HSE06+BSE predicts that TaZrScO6 in P42nm, No. 102 (+2.4% biaxial strain in the (001) plane) has a binding energy Eb of the lowest-energy direct exciton of 0.517 eV and a RI at 589 nm (incl. excitons) of 2.277. PET-MAD-S 1.6 (machine-learned potential) predicts that Ge3TaC in Pm-3m, No. 221 has an atomic volume of 15 Å3/atom.